[PBEsol on HSE06 geometries] diamond cubic Si, Tcᵢ, charge -1, spin 1, about Td symmetry, nucleus: Si with 4 Si at 2.36 Å, 6.08 Å from the atom with the most spin, mean of 24 alike (remark: sensitive to the k-mesh; the isotropic part lacks core polarization): ²⁹Si isotropic hyperfine coupling constant = -5.49 MHz, ²⁹Si dipolar hyperfine coupling T (A∥ = a_iso + 2T) = -0.34 MHz
[HSE] 4H-SiC [P63mc], interstitial Si, 4H polytype, charge +3, spin 1/2, about C3v symmetry, nucleus: Si with 3 C at 1.83 Å and 6 Si at 2.36 to 2.37 Å, part of the defect and with the most spin (remark: this charge is never the stable one; the isotropic part lacks core polarization): ²⁹Si isotropic hyperfine coupling constant = -1073 MHz, ²⁹Si dipolar hyperfine coupling T (A∥ = a_iso + 2T) = -40.3 MHz
[r2SCAN on HSE06 geometries] beta-Si₃N₄, C_Si, charge -3, spin 1/2, about C1 symmetry, nucleus: Si with 4 N at 1.71 to 1.74 Å, 2.53 Å from the atom with the most spin (remark: this charge is never the stable one; the isotropic part lacks core polarization): ²⁹Si isotropic hyperfine coupling constant = -62.9 MHz, ²⁹Si dipolar hyperfine coupling T (A∥ = a_iso + 2T) = -3.71 MHz
[r2SCAN on HSE06 geometries] α-quartz SiO₂, N_O-P_Si associate, charge -1, spin 1/2, about C1 symmetry, nucleus: Si with 4 O at 1.60 to 1.63 Å, 2.98 Å from the atom with the most spin (remark: this charge is never the stable one; the isotropic part lacks core polarization): ²⁹Si isotropic hyperfine coupling constant = 12.7 MHz, ²⁹Si dipolar hyperfine coupling T (A∥ = a_iso + 2T) = 0.52 MHz